Calculated properties

| crystal | symmetry | case | theory | remark | result |
|---|---|---|---|---|---|
| WO$_{3}$ | P6$_{3}$/mcm | Cl$_{O}$ center (next to 1 W), on 1 of 18 sublattice sites | HSE06 | doubtful: it includes the strain energy of another functional's geometry | substitution energy 2.2 eV |
| ScAg4 | I4/m | - | r2SCAN | - | density of states within about 0.2 eV of the Fermi level 0.348 states/eV per atom |